Simulation summary

r2SCAN+rVV10 predicts that a Cr atom (bonded to 6 C) of intact adsorbed Cr(CO)6 on bare NiSi(010), in the setting Pnma, whose b is the shortest axis (coverage 0.89 per nm²) (remark: the thin slab distorts; the surface is metastable, as it has a lower form; at best metastable, as a reacted form is lower) has a shortest bond length Cr-C of 1.87 Å, a longest bond length Cr-C of 2.10 Å and a height above the adsorbate-free surface's top heavy atom of 3.0 Å.